Calculations on a Ti atom occupying a Bi lattice site (TiBi) in BiSbS3 (Pnma) with the study of a defect in HSE06 (with r²SCAN+rVV10's lattice and size correction) yield an EC − ED (HSE06) of 0.56 eV and a HSE06 ionization energy of the deepest defect level, measured from the nearer band edge of 0.56 eV.